Crystal  Symmetry  System  expt.  Functional  Result
RbTl2Zn2F7  I4/mmm, tetragonal  -  -  r²SCAN  electric field gradient Vzz at Rb 0.108 ×10²¹ V/m²; asymmetry parameter η of the Rb EFG tensor 0.00; absolute value of the nuclear quadrupole coupling constant of rubidium 0.347 MHz; highest Rb NQR frequency 0.174 MHz; electric field gradient Vzz at Tl 0.96 ×10²¹ V/m²; asymmetry parameter η of the Tl EFG tensor 0.00
BaTiIrO6  P312  -  -  r²SCAN  2p orbital population per O atom (occupied states) 4.9; DOS-weighted average of E − E_VBM over occupied O 2p states -2.92 eV
Zr2Ru3Al  P4/mmm, tetragonal  -  -  r²SCAN  absolute value of the nuclear quadrupole coupling constant of aluminum 4.21 MHz; highest Al NQR frequency 1.26 MHz
K4NaCuAs2  P63/mmc, hexagonal  -  -  HSE06  calculated smallest direct band-gap energy Eg,dir 0.96 eV; calculated band gap in the presence of spin-orbit coupling 0.89 eV
La3Co13B2  P6/mmm, hexagonal  -  -  r²SCAN  2p orbital population per B atom (occupied states) 2.7; boron 2p band centre (filled states only, Fermi level at zero) -3.91 eV
Sr2Ir2Zn3  C2/m, monoclinic  -  -  r²SCAN  DOS at EF with SOC 0.45 per eV per atom
K2TlPdF6  C2/m  -  -  r²SCAN  abs(m_spin) on Pd (SOC) 0.60 Bohr magnetons
Cu2O (red copper oxide)  P21/m, monoclinic  -  -  r²SCAN  real part of the dielectric function at 633 nm 7.7; imaginary part of the dielectric function at 633 nm 6.7
SrRhAs2  Cmcm, orthorhombic  -  -  r²SCAN  real part of the dielectric function at 633 nm 0.10; imaginary part of the dielectric function at 633 nm 12
Sr2ScUS6  P21/c, monoclinic  -  -  r²SCAN  cell volume per atom 24.6 Å3/atom
Cu2MnIn  Fm-3m, cubic  -  saturation moment per atom 0.988 μB (L2_1)  r²SCAN  net spin moment 1.00 μ_B/atom
Ti3Ni2Pd2As4  Pm, monoclinic  -  -  r²SCAN  single-crystal elastic constant C44 61.2 GPa; single-crystal elastic constant C55 48.7 GPa; single-crystal elastic constant C66 76.0 GPa; single-crystal elastic constant C15 -0.3 GPa; single-crystal elastic constant C25 1.8 GPa; single-crystal elastic constant C35 2.0 GPa
UNiAs2  P4/nmm, tetragonal  -  -  r²SCAN  cell volume per atom 18.3 Å3/atom
CoH4C6O3  P-1, triclinic  -  -  r²SCAN+rVV10  nearest-neighbour H–C distance 1.08 angstrom; nearest-neighbour C–O distance 1.15 angstrom; first-neighbor distance r(C–C) 1.42 angstrom; nearest-neighbour Co–C distance 1.75 angstrom
CaAgZnSn2  I-4m2, tetragonal  119Sn Mössbauer spectrum  -  r²SCAN  δIS (Sn, rel. to CaSnO3 or SnO2) 1.86 mm/s; Sn quadrupole splitting -0.61 mm/s; electric field gradient Vzz at Sn 7.28 ×10²¹ V/m²; asymmetry parameter η of the Sn EFG tensor 0.23
CeGd2TaO7  Cmcm, orthorhombic  -  -  r²SCAN+U  abs(m_spin) on Ce (SOC) 0.93 Bohr magnetons; abs(m_spin) on Gd (SOC) 6.80 Bohr magnetons